DFT results

Within N12-SX, trigonal Ga4Al2As3Sb3 (No. 156) (ε_biax = +3% in the (0001) plane) is found to have a calculated band gap of 0.27 eV.

ScSiNO2 (Imma) was studied in HSE06, where its formation energy equals -2.38 eV/atom.

Within HSEsol, monoclinic Ag2CdSiSe2Te2 (No. 5) is found to have a calculated smallest direct gap of 1.173 eV.

orthorhombic CoAu3In3Sn (No. 25) (collinear AFM, moments changing sign from one (010) plane to the next) was studied in PBEsol, where its density equals 11.90 g/cm³ and its mean distance to the nearest neighbour equals 2.719 Å.